Simulation summary

SnHf$_{3}$N (Cmcm) | PET-OMat-S (machine-learned potential) | volume: 18 Å³/atom
Heusler SnCo$_{2}$Ti (Fm$\bar{3}$m) | PBEsol+DMFT | theoretical VBM–CBM gap: 0.0 eV
Fe2CoNi2Ir7 (Cmmm), 1 + 1 superlattice | DFT-PBEsol | magnetic moment: 0.4 Bohr magnetons per atom
RhRuMoW (P4mm), SL with (m, n) = (1, 1) | WC | density of states within about 0.4 eV of the Fermi energy: 0.781 states/eV per atom